DFT results

r²SCAN predicts that cubic MnPtSi (F-43m) has a volume of 16.5 Å³/atom. HSE predicts that trigonal AlSiCN (P3m1) has a volume of 10.3 Å³/atom.